DFT results

[PBE+U] LiMgMnF6 (C2/c): net magnetization = 0.44 μ_B/atom
[DFT-PBE] W2P (I41/amd): formation energy from the elements = 0.45 eV per atom
[PBE+U] Na₃TlCoO₃ (Cc, No. 9): mean atomic volume = 17.0 A^3/atom
[PET-OMat-S (machine-learned potential)] CSi₂ (C2/m, No. 12): mean atomic volume = 13.4 A^3/atom
[PBE+U] BaMnP₂O₇ (P1̄, No. 2): maximum local spin moment = 4.640 μB
[GFN1-xTB (tight binding)] PtNi₇Si₈ (Cm, No. 8), at 7.5 GPa (remark: doubtful: it relaxed to a cell whose proportions differ from the given one's by over 8%): mean atomic volume = 13.3 A^3/atom
[DFT-PBE] Y₃InN₄ (R3̄m, No. 166): formation energy from the elements = -1.19 eV per atom
[DFT (LDA)] VNbC2 (P-6m2), -2% biaxial strain in the (0001) plane: average DOS within approximately ±0.2 eV of the Fermi level = 0.559 states/eV per atom, mean magnitude of the group velocity on the Fermi surface = 3.692 10⁵ m/s
[PET-OMAD-S (machine-learned potential)] Y₆GaC₂Pb (P4/mmm, No. 123): formation energy from the elements = -0.60 eV per atom
[DFT-r2SCAN] Lu₃ScS₄ (Pm3̄m, No. 221) (remark: without LO-TO splitting): highest Γ-point phonon frequency = 312 cm-1
[rev-vdW-DF2] V₃SSe₂Te₃, two-dimensional crystal: average distance from each atom to its closest neighbor = 2.526 Å, thickness between the outermost atoms = 16.47 Å, lattice constant a = 3.458 Å, mean distance between the vanadium site and the 6 closest atoms = 2.574 Å
[DFT-PBEsol] ordered In₀.₅Ga₀.₅AlO₃ (Cm, No. 8), -1% biaxial strain in the (010) plane: lowest Γ-point phonon frequency excluding acoustic modes (imaginary reported as negative) = 96.85 cm-1
[PET-OMAD-S (machine-learned potential)] AuAg₄ (R3̄m, No. 166): lowest Γ-point phonon frequency excluding acoustic modes (imaginary reported as negative) = 42.39 cm-1
[DFT-r2SCAN] HgFeAl₄Se₈ (F4̄3m, No. 216): net magnetization = 0.29 μ_B/atom
[Tersoff (force field)] SiGe (P3m1): C44 = 51.35 GPa, ν_VRH = 0.232, Vickers hardness predicted by an empirical model = 8.521 GPa, longitudinal sound speed in the polycrystalline material = 6.410 km s⁻¹, aggregate shear-wave velocity V_S = 3.789 km s⁻¹, Debye temperature from elastic constants = 451.0 K
[DFT-PBE] ordered Sn₀.₄Si₀.₆ (Cm, No. 8), +2% biaxial strain in the (001) plane, other dimensions held: average DOS within approximately ±0.2 eV of the Fermi level = 0.050 states/eV per atom, energy difference ΔE with respect to the unstrained lattice = 8.890 meV atom⁻¹, mean in-plane stress (negative in compression) = 2.567 GPa
[DFT-r2SCAN] Ba₂MnZn₂F₁₀ (C2/m, No. 12): net magnetization = 0.00 μ_B/atom
[HSEsol] Pb₃Hg₂S₃Se₂ (R3m, No. 160): theoretical lowest direct bandgap = 0.876 eV
[DFT-HSE06] tungsten disulfide, two-dimensional crystal, +4% biaxial strain in its plane: theoretical lowest direct bandgap = 1.865 eV
[DFT-PBE] Ni3Cu5 (P2/m), -1.5% biaxial strain in the (010) plane (remark: doubtful): average DOS within approximately ±0.2 eV of the Fermi level = 0.838 states/eV per atom
[DFT-PBEsol] RuRhCo₂ (P3m1, No. 156), +1.5% biaxial strain in the (0001) plane, other dimensions held: average distance from each atom to its closest neighbor = 2.500 Å, shortest Co–neighbor distance in the first coordination shell = 2.440 Å, maximum first-shell Co–neighbour separation r_max = 2.657 Å
[DFT-PBE] AuGaSe₂ (P3m1, No. 156): lattice constant a = 4.258 Å, unit cell dimension c = 6.804 Å, D_calc = 6.600 g/cm^3, average distance from each atom to its closest neighbor = 2.513 Å
[PET-OMat-S (machine-learned potential)] ZrTa₂Nb₂N₅ (R3m, No. 160): mean atomic volume = 11.2 A^3/atom
[HSE06+D3(BJ)-ATM] ordered Hf₀.₅Zr₀.₅SnS₄ (Pm, No. 6), +2% biaxial strain in the (001) plane, other dimensions held: theoretical bandgap energy = 1.70 eV
[CHGNet 0.3.0 (machine-learned potential)] ordered Sn₀.₅Ge₀.₅O₂ (Cmmm, No. 65), +1% uniaxial strain along [100]: mean atomic volume = 11.2 A^3/atom
[DFT-r2SCAN] Ba₃HfTi₂O₉ (Pmm2, No. 25): mean atomic volume = 13.5 A^3/atom
[PBE+D3] Ga₅AlN₆ (Cm, No. 8) (remark: doubtful: it includes the strain energy of another functional's geometry): formation energy from the elements = -0.73 eV per atom
[RPBE] tin (P6₃/mmc, No. 194): theoretical bandgap energy = 0.00 eV [experiment: Sn (α, Fd-3m): band gap 0.0 eV (0 K)]
[DFT-PBEsol] ordered SrHf₀.₅Zr₀.₅N₂ (C2/m, No. 12), +4.5% uniaxial strain along [100], other dimensions held: average distance from each atom to its closest neighbor = 2.358 Å, shortest Hf–neighbor distance in the first coordination shell = 2.257 Å, maximum first-shell Hf–neighbour separation r_max = 2.266 Å
[DFT-PBEsol] ordered Zr₁.₅Ti₁.₅CN₂ (Cm, No. 8), +3% uniaxial strain along [010]: mean atomic volume = 11.0 A^3/atom
[SevenNet-0 (machine-learned potential)] ScLuAl₂Se₆ (P2₁/c, No. 14): mean atomic volume = 23.7 A^3/atom
[LAK] CuNiCl₄ (Cmmm, No. 65), on the lattice of CuFeCl4: average DOS within approximately ±0.2 eV of the Fermi level = 0.678 states/eV per atom, spin polarization P close to the Fermi level = 48.98 %, maximum local spin moment = 1.505 μB